Relaxed structures from a DFT study of these cases:
- a 2-atom Mo cluster on bare IrO2(110)
- a single Mo adatom on bare IrO2(110)
- a 3-atom Mo cluster on bare IrO2(110)
- a 4-atom Mo cluster on bare IrO2(110)
- a 5-atom Mo cluster on bare IrO2(110)
- a 6-atom Mo cluster on bare IrO2(110)

They can include metastable forms and reference structures, such as a clean host or a free molecule. Learned potentials proposed many of the starting structures, and made any amorphous part.

A slab (Ir36MoO72, net moment 2.4 μB), relaxed in r2SCAN+rVV10 with the first 36 atoms held:
109
Lattice="11.395 0 0 -4.3741 10.5221 0 0 0 27.2" pbc="T T F"
O 0 0 2
O 8.767 1.754 2
O 6.139 3.507 2
O 3.51 5.261 2
O 0.882 7.015 2
O -1.746 8.768 2
O 2.398 0.748 3.21
Ir 4.383 0.877 3.21
Ir 10.081 0.877 3.21
O 6.369 1.006 3.21
O -0.23 2.501 3.21
Ir 1.755 2.63 3.21
Ir 7.453 2.63 3.21
O 3.741 2.76 3.21
O 8.536 4.255 3.21
Ir -0.873 4.384 3.21
Ir 4.824 4.384 3.21
O 1.112 4.514 3.21
O 5.908 6.008 3.21
Ir 2.196 6.138 3.21
Ir 7.894 6.138 3.21
O -1.516 6.267 3.21
O 3.28 7.762 3.21
Ir -0.432 7.892 3.21
Ir 5.266 7.892 3.21
O 7.251 8.021 3.21
O 0.652 9.516 3.21
Ir -3.06 9.645 3.21
Ir 2.638 9.645 3.21
O 4.623 9.775 3.21
O 0 0 4.419
O 8.767 1.754 4.419
O 6.139 3.507 4.419
O 3.51 5.261 4.419
O 0.882 7.015 4.419
O -1.746 8.768 4.419
O 4.516 1.08 5.13
O 1.892 2.831 5.13
O -0.745 4.555 5.128
O 8.017 6.308 5.118
O 5.375 8.07 5.118
O 2.746 9.83 5.128
Ir 5.737 0.064 6.35
O 2.03 0.197 6.28
O -0.599 1.945 6.274
Ir 0.485 3.568 6.349
O 8.167 3.698 6.291
Ir -2.15 5.324 6.338
O 5.538 5.453 6.283
Ir 6.621 7.076 6.329
O 2.908 7.207 6.291
Ir 3.995 8.826 6.338
O 0.28 8.962 6.274
Ir 0.043 0.069 6.352
Ir 3.114 1.821 6.352
Ir 8.814 1.816 6.374
O 4.198 3.446 6.449
Ir 6.184 3.572 6.374
Ir 3.552 5.328 6.374
O -1.063 6.948 6.43
Ir 0.921 7.082 6.374
O 7.707 8.704 6.408
Ir -1.699 8.834 6.352
O 5.078 10.454 6.431
O 6.826 1.687 6.451
O 1.566 5.197 6.451
O 7.859 6.09 7.533
O 5.235 7.84 7.533
O 4.334 0.805 7.576
O 1.708 2.557 7.576
O -0.933 4.307 7.569
O 2.589 9.56 7.568
O 0.107 0.214 8.302
O 8.875 1.905 8.34
O 6.237 3.643 8.333
O 3.598 5.404 8.333
O 0.98 7.173 8.34
O -1.589 8.949 8.302
O 7.325 8.13 9.22
Ir -2.913 9.864 9.444
Ir 4.482 1.005 9.484
O 6.461 1.111 9.485
Ir 1.836 2.771 9.484
O 3.824 2.885 9.495
Ir -0.804 4.498 9.482
O 1.175 4.639 9.485
O -1.443 6.367 9.543
Ir 2.716 9.752 9.482
O 4.688 9.88 9.543
Ir 10.127 0.99 9.575
Ir 7.525 2.741 9.575
Ir 4.901 4.498 9.56
O 5.973 6.104 9.632
Ir 2.271 6.247 9.575
Ir 7.966 6.224 9.56
Ir -0.345 7.977 9.576
Ir 5.318 7.991 9.56
O -0.153 2.617 9.675
O 8.609 4.376 9.75
O 3.365 7.875 9.75
O 0.73 9.632 9.675
O 2.512 0.918 9.768
O 8.803 1.813 10.745
O 6.171 3.565 10.731
O 3.552 5.313 10.731
O 0.923 7.071 10.745
O -1.824 8.79 10.817
O -4.324 10.458 10.818
Mo 7.533 8.447 11.122

A slab (Ir36MoO72, net moment 1.9 μB), relaxed in r2SCAN+rVV10 with the first 36 atoms held:
109
Lattice="11.395 0 0 -4.3741 10.5221 0 0 0 27.2" pbc="T T F"
O 0 0 2
O 8.767 1.754 2
O 6.139 3.507 2
O 3.51 5.261 2
O 0.882 7.015 2
O -1.746 8.768 2
O 2.398 0.748 3.21
Ir 4.383 0.877 3.21
Ir 10.081 0.877 3.21
O 6.369 1.006 3.21
O -0.23 2.501 3.21
Ir 1.755 2.63 3.21
Ir 7.453 2.63 3.21
O 3.741 2.76 3.21
O 8.536 4.255 3.21
Ir -0.873 4.384 3.21
Ir 4.824 4.384 3.21
O 1.112 4.514 3.21
O 5.908 6.008 3.21
Ir 2.196 6.138 3.21
Ir 7.894 6.138 3.21
O -1.516 6.267 3.21
O 3.28 7.762 3.21
Ir -0.432 7.892 3.21
Ir 5.266 7.892 3.21
O 7.251 8.021 3.21
O 0.652 9.516 3.21
Ir -3.06 9.645 3.21
Ir 2.638 9.645 3.21
O 4.623 9.775 3.21
O 0 0 4.419
O 8.767 1.754 4.419
O 6.139 3.507 4.419
O 3.51 5.261 4.419
O 0.882 7.015 4.419
O -1.746 8.768 4.419
O 4.519 1.084 5.129
O 1.895 2.835 5.129
O -0.742 4.559 5.127
O 8.022 6.315 5.117
O 5.38 8.078 5.117
O 2.749 9.834 5.127
Ir 5.735 0.061 6.348
O 2.029 0.194 6.282
O -0.601 1.943 6.275
Ir 0.483 3.565 6.348
O 8.166 3.696 6.291
Ir -2.152 5.321 6.336
O 5.536 5.451 6.281
Ir 6.618 7.073 6.327
O 2.906 7.205 6.291
Ir 3.993 8.823 6.336
O 0.279 8.96 6.275
Ir 0.041 0.066 6.352
O 6.824 1.684 6.448
Ir 3.112 1.818 6.351
Ir 8.812 1.813 6.373
O 4.196 3.442 6.445
Ir 6.182 3.569 6.373
O 1.564 5.194 6.448
Ir 3.55 5.325 6.373
O -1.066 6.944 6.428
Ir 0.919 7.079 6.373
O 7.704 8.7 6.406
Ir -1.701 8.831 6.352
O 5.075 10.45 6.428
O 7.853 6.082 7.533
O 5.229 7.832 7.533
O 4.326 0.793 7.575
O 1.7 2.546 7.575
O -0.942 4.293 7.567
O 2.58 9.546 7.567
O 0.102 0.207 8.302
O 8.871 1.899 8.338
O 6.234 3.638 8.332
O 3.594 5.399 8.332
O 0.976 7.167 8.338
O -1.594 8.943 8.302
O 7.322 8.126 9.217
Ir -2.917 9.859 9.443
Ir 4.478 1 9.481
O 6.457 1.106 9.478
Ir 1.833 2.765 9.482
O 3.821 2.88 9.485
Ir -0.807 4.492 9.48
O 1.171 4.633 9.478
O -1.447 6.362 9.537
Ir 2.712 9.747 9.48
O 4.684 9.875 9.537
Ir 10.123 0.984 9.574
Ir 7.522 2.734 9.572
Ir 4.897 4.492 9.557
O 5.969 6.099 9.626
Ir 2.266 6.242 9.572
Ir 7.962 6.218 9.558
Ir -0.349 7.972 9.574
Ir 5.314 7.985 9.558
O -0.157 2.612 9.675
O 8.604 4.37 9.743
O 3.361 7.869 9.743
O 0.726 9.626 9.675
O 2.509 0.913 9.768
O 8.799 1.805 10.743
O 6.166 3.557 10.727
O 3.546 5.305 10.727
O 0.918 7.064 10.743
O -1.827 8.789 10.818
O -4.324 10.456 10.818
Mo 7.529 8.441 11.12

A slab (Ir36MoO72, net moment 1.7 μB), relaxed in r2SCAN+rVV10 with the first 36 atoms held:
109
Lattice="11.395 0 0 -4.3741 10.5221 0 0 0 27.2" pbc="T T F"
O 0 0 2
O 8.767 1.754 2
O 6.139 3.507 2
O 3.51 5.261 2
O 0.882 7.015 2
O -1.746 8.768 2
O 2.398 0.748 3.21
Ir 4.383 0.877 3.21
Ir 10.081 0.877 3.21
O 6.369 1.006 3.21
O -0.23 2.501 3.21
Ir 1.755 2.63 3.21
Ir 7.453 2.63 3.21
O 3.741 2.76 3.21
O 8.536 4.255 3.21
Ir -0.873 4.384 3.21
Ir 4.824 4.384 3.21
O 1.112 4.514 3.21
O 5.908 6.008 3.21
Ir 2.196 6.138 3.21
Ir 7.894 6.138 3.21
O -1.516 6.267 3.21
O 3.28 7.762 3.21
Ir -0.432 7.892 3.21
Ir 5.266 7.892 3.21
O 7.251 8.021 3.21
O 0.652 9.516 3.21
Ir -3.06 9.645 3.21
Ir 2.638 9.645 3.21
O 4.623 9.775 3.21
O 0 0 4.419
O 8.767 1.754 4.419
O 6.139 3.507 4.419
O 3.51 5.261 4.419
O 0.882 7.015 4.419
O -1.746 8.768 4.419
O 4.525 1.093 5.129
O 1.903 2.844 5.129
O -0.733 4.573 5.127
O 8.033 6.33 5.117
O 5.39 8.091 5.115
O 2.754 9.845 5.126
Ir 5.737 0.063 6.346
O 2.032 0.197 6.276
Ir 3.115 1.821 6.349
O -0.598 1.946 6.268
Ir 0.486 3.568 6.347
O 8.169 3.699 6.283
Ir -2.149 5.324 6.335
O 5.54 5.454 6.275
Ir 6.618 7.078 6.324
O 2.911 7.207 6.283
Ir 3.996 8.826 6.332
O 0.282 8.962 6.27
Ir 0.044 0.069 6.353
O 6.827 1.686 6.45
Ir 8.816 1.815 6.37
O 4.2 3.445 6.448
Ir 6.186 3.571 6.371
Ir 3.555 5.327 6.371
O -1.061 6.947 6.434
Ir 0.924 7.082 6.373
O 7.706 8.704 6.409
Ir -1.698 8.833 6.351
O 5.078 10.453 6.43
O 1.568 5.197 6.452
O 7.85 6.086 7.53
O 5.227 7.841 7.526
O 4.327 0.792 7.571
O 1.698 2.54 7.572
O -0.943 4.288 7.565
O 2.58 9.541 7.562
O 0.111 0.21 8.303
O 8.881 1.902 8.332
O 6.245 3.642 8.328
O 3.608 5.405 8.33
O 0.989 7.174 8.338
O -1.583 8.948 8.301
O 7.344 8.119 9.211
Ir -2.903 9.857 9.443
Ir 4.493 1 9.476
O 6.471 1.106 9.468
Ir 1.848 2.767 9.477
O 3.833 2.881 9.48
Ir -0.79 4.494 9.476
O 1.186 4.639 9.471
Ir 7.98 6.212 9.542
O -1.433 6.362 9.535
Ir 2.732 9.748 9.475
O 4.701 9.879 9.54
Ir 10.134 0.99 9.569
Ir 7.534 2.736 9.565
Ir 4.909 4.494 9.554
O 5.986 6.099 9.629
Ir 2.282 6.246 9.57
Ir -0.339 7.974 9.574
Ir 5.343 7.986 9.581
O -0.142 2.616 9.669
O 8.62 4.366 9.738
O 3.389 7.871 9.748
O 0.741 9.628 9.672
O 2.523 0.913 9.769
O 8.811 1.809 10.737
O 6.176 3.555 10.723
O 3.559 5.305 10.726
O 0.931 7.065 10.741
O -1.828 8.773 10.798
O -4.317 10.474 10.831
Mo 7.465 8.482 11.112

A slab (Ir36MoO72), relaxed in r2SCAN+rVV10 with the first 36 atoms held:
109
Lattice="11.395 0 0 -4.3741 10.5221 0 0 0 27.2" pbc="T T F"
O 0 0 2
O 8.767 1.754 2
O 6.139 3.507 2
O 3.51 5.261 2
O 0.882 7.015 2
O -1.746 8.768 2
O 2.398 0.748 3.21
Ir 4.383 0.877 3.21
Ir 10.081 0.877 3.21
O 6.369 1.006 3.21
O -0.23 2.501 3.21
Ir 1.755 2.63 3.21
Ir 7.453 2.63 3.21
O 3.741 2.76 3.21
O 8.536 4.255 3.21
Ir -0.873 4.384 3.21
Ir 4.824 4.384 3.21
O 1.112 4.514 3.21
O 5.908 6.008 3.21
Ir 2.196 6.138 3.21
Ir 7.894 6.138 3.21
O -1.516 6.267 3.21
O 3.28 7.762 3.21
Ir -0.432 7.892 3.21
Ir 5.266 7.892 3.21
O 7.251 8.021 3.21
O 0.652 9.516 3.21
Ir -3.06 9.645 3.21
Ir 2.638 9.645 3.21
O 4.623 9.775 3.21
O 0 0 4.419
O 8.767 1.754 4.419
O 6.139 3.507 4.419
O 3.51 5.261 4.419
O 0.882 7.015 4.419
O -1.746 8.768 4.419
O 4.251 0.663 5.12
O 1.609 2.427 5.12
O -1.016 4.181 5.127
O 7.748 5.917 5.125
O 5.117 7.672 5.125
O 2.504 9.435 5.127
O -1.124 6.796 6.234
O 4.961 10.34 6.234
O 6.734 1.561 6.296
Ir 3.025 1.687 6.327
O 4.109 3.312 6.271
Ir 0.399 3.45 6.343
O 1.484 5.064 6.296
Ir 9.164 5.192 6.346
Ir 6.524 6.931 6.342
O 7.612 8.562 6.315
Ir -1.739 8.668 6.334
Ir 3.905 8.701 6.346
Ir 1.286 10.461 6.343
Ir 6.925 10.491 6.334
O 1.941 0.063 6.407
Ir 8.711 1.692 6.383
O -0.708 1.842 6.424
Ir 6.091 3.438 6.374
Ir 3.464 5.19 6.374
O 5.443 5.311 6.443
Ir 0.847 6.94 6.383
O 0.227 8.822 6.424
O 8.075 3.576 6.468
O 2.831 7.076 6.467
O 4.449 0.97 7.543
O 1.816 2.727 7.542
O -0.81 4.478 7.581
O 7.951 6.223 7.566
O 5.322 7.977 7.566
O 2.699 9.739 7.581
O 6.043 3.355 8.332
O 3.405 5.115 8.332
O -1.662 8.398 8.331
O 6.645 10.457 8.332
O 8.65 1.59 8.377
O 0.775 6.846 8.376
Ir -3.314 9.266 8.677
O 2.32 0.634 9.06
Ir 4.305 0.75 9.488
Ir 1.666 2.512 9.486
O 8.458 4.113 9.536
Ir -0.96 4.26 9.497
O 5.808 5.86 9.469
Ir 7.8 5.976 9.471
O 3.178 7.636 9.536
Ir 5.151 7.744 9.471
Ir 2.554 9.519 9.498
O -0.331 2.4 9.583
Ir 7.346 2.511 9.604
O 3.656 2.635 9.588
Ir 4.732 4.246 9.557
Ir 2.126 5.995 9.603
O 7.134 7.847 9.588
O 0.595 9.384 9.583
Ir 9.926 0.821 9.68
O 6.259 0.874 9.741
O 1.031 4.363 9.74
Ir -0.426 7.728 9.68
O -1.604 6.122 9.753
O 4.522 9.639 9.754
O 6.059 3.441 10.741
O 3.478 5.163 10.74
Mo -2.64 10.271 10.673
O 8.634 1.679 10.83
O 0.862 6.864 10.83
O 0.007 0.106 11.082
O -1.654 8.81 11.083

A slab (Ir36MoO72, net moment 0.8 μB), relaxed in RPBE with the first 36 atoms held:
109
Lattice="11.395 0 0 -4.3741 10.5221 0 0 0 27.2" pbc="T T F"
O 0 0 2
O 8.767 1.754 2
O 6.139 3.507 2
O 3.51 5.261 2
O 0.882 7.015 2
O -1.746 8.768 2
O 2.398 0.748 3.21
Ir 4.383 0.877 3.21
Ir 10.081 0.877 3.21
O 6.369 1.006 3.21
O -0.23 2.501 3.21
Ir 1.755 2.63 3.21
Ir 7.453 2.63 3.21
O 3.741 2.76 3.21
O 8.536 4.255 3.21
Ir -0.873 4.384 3.21
Ir 4.824 4.384 3.21
O 1.112 4.514 3.21
O 5.908 6.008 3.21
Ir 2.196 6.138 3.21
Ir 7.894 6.138 3.21
O -1.516 6.267 3.21
O 3.28 7.762 3.21
Ir -0.432 7.892 3.21
Ir 5.266 7.892 3.21
O 7.251 8.021 3.21
O 0.652 9.516 3.21
Ir -3.06 9.645 3.21
Ir 2.638 9.645 3.21
O 4.623 9.775 3.21
O 0 0 4.419
O 8.767 1.754 4.419
O 6.139 3.507 4.419
O 3.51 5.261 4.419
O 0.882 7.015 4.419
O -1.746 8.768 4.419
O 4.518 1.083 5.189
O 1.894 2.835 5.189
O -0.744 4.547 5.18
O 8.03 6.324 5.168
O 5.385 8.089 5.168
O 2.738 9.827 5.18
O 2.026 0.19 6.345
O -0.601 1.937 6.345
O 5.531 5.443 6.344
O 0.273 8.957 6.345
Ir 0.038 0.055 6.418
Ir 5.731 0.054 6.438
Ir 3.108 1.811 6.442
Ir 8.811 1.802 6.444
Ir 0.478 3.559 6.438
Ir 6.178 3.559 6.444
O 8.163 3.689 6.354
Ir -2.161 5.313 6.42
Ir 3.543 5.317 6.444
Ir 0.91 7.074 6.444
Ir 6.609 7.058 6.412
O 2.901 7.2 6.354
Ir -1.709 8.825 6.418
Ir 3.99 8.812 6.42
O 6.821 1.672 6.533
O 4.19 3.433 6.531
O 1.554 5.187 6.533
O -1.076 6.936 6.507
O 7.696 8.687 6.48
O 5.071 10.437 6.507
O 7.859 6.074 7.646
O 5.22 7.835 7.646
O 4.328 0.795 7.707
O 1.7 2.548 7.707
O -0.946 4.298 7.697
O 2.586 9.545 7.697
O 0.106 0.198 8.426
O -1.603 8.942 8.426
O 8.875 1.887 8.473
O 6.226 3.624 8.462
O 3.585 5.387 8.462
O 0.964 7.165 8.473
O 7.311 8.11 9.397
Ir -2.929 9.842 9.612
Ir 4.466 0.977 9.663
O 6.45 1.079 9.674
Ir 1.816 2.745 9.663
O 3.805 2.855 9.68
Ir -0.832 4.476 9.664
Ir 4.883 4.471 9.735
O 1.15 4.617 9.674
Ir 2.708 9.718 9.664
Ir 10.11 0.963 9.763
Ir 7.51 2.718 9.755
Ir 2.256 6.225 9.755
Ir 7.939 6.219 9.796
O -1.466 6.345 9.76
Ir -0.363 7.95 9.763
Ir 5.325 7.964 9.798
O 4.677 9.85 9.76
O -0.168 2.598 9.9
O 5.958 6.082 9.862
O 0.718 9.61 9.9
O 2.497 0.896 10.001
O 8.583 4.364 9.985
O 3.364 7.847 9.985
O 6.143 3.528 10.939
O 3.528 5.273 10.939
O 8.786 1.788 10.961
O 0.907 7.045 10.961
O -1.875 8.698 11.063
O 7.006 10.377 11.064
Mo 7.518 8.424 11.324

A slab (Ir36MoO72, net moment 0.7 μB), relaxed in PBEsol with the first 36 atoms held:
109
Lattice="11.395 0 0 -4.3741 10.5221 0 0 0 27.2" pbc="T T F"
O 0 0 2
O 8.767 1.754 2
O 6.139 3.507 2
O 3.51 5.261 2
O 0.882 7.015 2
O -1.746 8.768 2
O 2.398 0.748 3.21
Ir 4.383 0.877 3.21
Ir 10.081 0.877 3.21
O 6.369 1.006 3.21
O -0.23 2.501 3.21
Ir 1.755 2.63 3.21
Ir 7.453 2.63 3.21
O 3.741 2.76 3.21
O 8.536 4.255 3.21
Ir -0.873 4.384 3.21
Ir 4.824 4.384 3.21
O 1.112 4.514 3.21
O 5.908 6.008 3.21
Ir 2.196 6.138 3.21
Ir 7.894 6.138 3.21
O -1.516 6.267 3.21
O 3.28 7.762 3.21
Ir -0.432 7.892 3.21
Ir 5.266 7.892 3.21
O 7.251 8.021 3.21
O 0.652 9.516 3.21
Ir -3.06 9.645 3.21
Ir 2.638 9.645 3.21
O 4.623 9.775 3.21
O 0 0 4.419
O 8.767 1.754 4.419
O 6.139 3.507 4.419
O 3.51 5.261 4.419
O 0.882 7.015 4.419
O -1.746 8.768 4.419
O 4.532 1.104 5.141
O 1.909 2.855 5.141
O -0.729 4.575 5.137
O 8.044 6.351 5.129
O 5.404 8.112 5.129
O 2.758 9.852 5.137
O 2.034 0.203 6.275
O -0.593 1.95 6.267
O 8.171 3.701 6.28
Ir -2.147 5.328 6.335
O 5.538 5.454 6.27
Ir 6.619 7.074 6.33
O 2.909 7.212 6.28
Ir 3.998 8.831 6.335
O 0.283 8.969 6.267
Ir 0.047 0.073 6.351
Ir 5.741 0.071 6.351
Ir 3.119 1.827 6.354
Ir 8.822 1.819 6.375
Ir 0.49 3.575 6.351
Ir 6.188 3.574 6.374
Ir 3.553 5.332 6.374
O -1.062 6.955 6.442
Ir 0.922 7.09 6.375
O 7.709 8.707 6.414
Ir -1.697 8.84 6.351
O 5.083 10.457 6.442
O 6.834 1.692 6.463
O 4.203 3.452 6.458
O 1.567 5.206 6.463
O 7.86 6.071 7.527
O 5.217 7.835 7.527
O 4.333 0.804 7.573
O 1.708 2.556 7.573
O -0.937 4.302 7.562
O 2.586 9.555 7.562
O 0.118 0.232 8.302
O 8.891 1.913 8.347
O 6.237 3.64 8.336
O 3.596 5.403 8.336
O 0.982 7.191 8.348
O -1.576 8.967 8.302
O 7.336 8.146 9.203
Ir -2.898 9.887 9.425
Ir 4.495 1.016 9.491
O 6.472 1.112 9.529
Ir 1.842 2.787 9.491
O 3.828 2.89 9.53
Ir -0.806 4.513 9.488
O 1.171 4.649 9.529
Ir 2.732 9.756 9.489
Ir 10.133 0.995 9.587
Ir 7.534 2.756 9.575
Ir 4.907 4.507 9.557
O 5.983 6.12 9.632
Ir 2.282 6.262 9.576
Ir 7.962 6.257 9.578
O -1.442 6.373 9.59
Ir -0.343 7.984 9.587
Ir 5.351 8 9.579
O 4.693 9.883 9.591
O -0.143 2.638 9.695
O 0.745 9.648 9.695
O 2.524 0.936 9.775
O 8.605 4.409 9.758
O 3.398 7.884 9.759
O 8.816 1.836 10.744
O 6.179 3.581 10.724
O 3.564 5.326 10.724
O 0.939 7.091 10.744
O -1.874 8.688 10.829
O 6.996 10.375 10.83
Mo 7.553 8.476 11.095

A slab (Ir36Mo2O72, net moment 2.4 μB), relaxed in r2SCAN+rVV10 with the first 36 atoms held:
110
Lattice="11.395 0 0 -4.3741 10.5221 0 0 0 27.2" pbc="T T F"
O 0 0 2
O 8.767 1.754 2
O 6.139 3.507 2
O 3.51 5.261 2
O 0.882 7.015 2
O -1.746 8.768 2
O 2.398 0.748 3.21
Ir 4.383 0.877 3.21
Ir 10.081 0.877 3.21
O 6.369 1.006 3.21
O -0.23 2.501 3.21
Ir 1.755 2.63 3.21
Ir 7.453 2.63 3.21
O 3.741 2.76 3.21
O 8.536 4.255 3.21
Ir -0.873 4.384 3.21
Ir 4.824 4.384 3.21
O 1.112 4.514 3.21
O 5.908 6.008 3.21
Ir 2.196 6.138 3.21
Ir 7.894 6.138 3.21
O -1.516 6.267 3.21
O 3.28 7.762 3.21
Ir -0.432 7.892 3.21
Ir 5.266 7.892 3.21
O 7.251 8.021 3.21
O 0.652 9.516 3.21
Ir -3.06 9.645 3.21
Ir 2.638 9.645 3.21
O 4.623 9.775 3.21
O 0 0 4.419
O 8.767 1.754 4.419
O 6.139 3.507 4.419
O 3.51 5.261 4.419
O 0.882 7.015 4.419
O -1.746 8.768 4.419
O 4.495 1.044 5.119
O 1.862 2.817 5.124
O -0.759 4.573 5.13
O 8.032 6.345 5.128
O 5.396 8.069 5.13
O 2.768 9.815 5.124
Ir 5.74 0.056 6.327
O 2.021 0.199 6.278
Ir 3.105 1.815 6.327
O -0.603 1.961 6.276
Ir 0.49 3.576 6.347
Ir 6.194 3.591 6.316
O 8.182 3.718 6.252
O 5.549 5.475 6.252
O 2.924 7.211 6.276
Ir 3.996 8.84 6.347
O 0.29 8.957 6.278
Ir 0.034 0.083 6.377
O 6.823 1.699 6.419
Ir 8.812 1.835 6.376
O 4.206 3.446 6.42
Ir -2.132 5.342 6.351
Ir 3.568 5.334 6.376
Ir 0.946 7.077 6.377
Ir 6.633 7.096 6.351
Ir -1.697 8.842 6.371
O 1.582 5.194 6.452
O -1.044 6.96 6.454
O 7.71 8.723 6.454
O 5.071 10.47 6.452
O 4.335 0.804 7.508
O 1.715 2.579 7.553
O -0.905 4.328 7.58
O 7.893 6.137 7.575
O 5.226 7.841 7.58
O 2.606 9.588 7.553
O 6.4 3.899 8.208
O 8.935 1.978 8.342
O 3.653 5.503 8.342
O -1.646 8.919 8.333
O 0.087 0.196 8.355
O 1.03 7.17 8.355
O 6.446 1.138 9.25
O 3.833 2.882 9.25
Ir 4.449 0.975 9.526
Ir 7.488 2.911 9.484
Ir -0.779 4.501 9.501
Ir 5.07 4.525 9.484
O 1.192 4.61 9.537
Ir 8.01 6.311 9.485
O -1.4 6.39 9.457
Ir 5.338 8.023 9.501
O 7.32 8.175 9.458
O 4.681 9.885 9.537
Ir 10.145 0.967 9.603
Ir 1.823 2.731 9.575
Ir 2.255 6.231 9.603
Ir -0.349 8.005 9.567
Ir 2.704 9.746 9.575
Ir -2.988 9.765 9.567
O 2.471 0.846 9.685
O 0.715 9.621 9.685
O -0.146 2.616 9.806
O 8.627 4.457 9.808
O 6.061 6.169 9.809
O 3.354 7.884 9.806
O -1.722 8.804 10.72
O 0.037 0.042 10.751
O 0.907 7.066 10.751
O 8.502 1.721 10.853
O 3.582 5.004 10.853
Mo 6.566 1.418 11.197
Mo 4.044 3.1 11.197
O 5.289 2.235 12.375

A slab (Ir36Mo2O72, net moment 1.1 μB), relaxed in r2SCAN+rVV10 with the first 36 atoms held:
110
Lattice="11.395 0 0 -4.3741 10.5221 0 0 0 27.2" pbc="T T F"
O 0 0 2
O 8.767 1.754 2
O 6.139 3.507 2
O 3.51 5.261 2
O 0.882 7.015 2
O -1.746 8.768 2
O 2.398 0.748 3.21
Ir 4.383 0.877 3.21
Ir 10.081 0.877 3.21
O 6.369 1.006 3.21
O -0.23 2.501 3.21
Ir 1.755 2.63 3.21
Ir 7.453 2.63 3.21
O 3.741 2.76 3.21
O 8.536 4.255 3.21
Ir -0.873 4.384 3.21
Ir 4.824 4.384 3.21
O 1.112 4.514 3.21
O 5.908 6.008 3.21
Ir 2.196 6.138 3.21
Ir 7.894 6.138 3.21
O -1.516 6.267 3.21
O 3.28 7.762 3.21
Ir -0.432 7.892 3.21
Ir 5.266 7.892 3.21
O 7.251 8.021 3.21
O 0.652 9.516 3.21
Ir -3.06 9.645 3.21
Ir 2.638 9.645 3.21
O 4.623 9.775 3.21
O 0 0 4.419
O 8.767 1.754 4.419
O 6.139 3.507 4.419
O 3.51 5.261 4.419
O 0.882 7.015 4.419
O -1.746 8.768 4.419
O 4.487 1.052 5.114
O 1.828 2.795 5.124
O -0.753 4.582 5.134
O 8.031 6.324 5.134
O 5.389 8.021 5.124
O 2.759 9.808 5.114
Ir 5.733 0.053 6.317
O 2.021 0.187 6.29
Ir 3.098 1.813 6.322
O -0.607 1.938 6.294
O 8.161 3.692 6.295
O 5.533 5.444 6.294
O 2.907 7.199 6.291
Ir 3.995 8.818 6.322
O 0.276 8.953 6.288
Ir 0.038 0.054 6.377
O 6.818 1.68 6.396
Ir 8.809 1.808 6.359
O 4.182 3.433 6.419
Ir 0.467 3.567 6.354
Ir 6.173 3.567 6.359
O 1.56 5.183 6.439
Ir -2.151 5.315 6.366
Ir 3.546 5.317 6.377
Ir 0.921 7.064 6.367
Ir 6.625 7.061 6.354
O 7.697 8.69 6.439
Ir -1.716 8.823 6.367
O 5.076 10.44 6.419
O -1.067 6.939 6.453
O 4.353 0.89 7.508
O 2.661 9.623 7.508
O 1.7 2.549 7.565
O -0.922 4.312 7.598
O 7.846 6.065 7.598
O 5.212 7.809 7.565
O 8.905 1.906 8.31
O 6.226 3.694 8.31
O 0.955 7.07 8.321
O -1.723 8.857 8.321
O 0.077 0.114 8.355
O 3.586 5.377 8.355
O 6.461 1.145 9.259
O 0.736 9.642 9.302
Ir 4.437 1.033 9.533
Ir 1.825 2.783 9.486
Ir 7.586 2.831 9.466
Ir -0.782 4.52 9.523
Ir 7.985 6.274 9.523
Ir -0.386 7.961 9.476
Ir 5.379 8.014 9.486
Ir 2.761 9.755 9.533
Ir 10.164 0.979 9.593
O -0.154 2.629 9.648
O 3.795 2.892 9.622
Ir 4.887 4.5 9.592
O 1.194 4.658 9.62
O 5.997 6.128 9.649
Ir 2.316 6.292 9.598
O 7.354 8.152 9.62
Ir -2.964 9.815 9.598
O 4.724 9.875 9.622
O 2.48 0.914 9.659
O 8.637 4.406 9.695
O -1.442 6.378 9.685
O 3.403 7.901 9.659
O 0.082 0.122 10.771
O 8.631 1.737 10.793
O 6.175 3.375 10.793
O 3.592 5.384 10.771
O 1.03 7.423 10.811
O -1.426 9.062 10.811
Mo 6.504 1.209 11.22
Mo 0.674 9.55 11.255
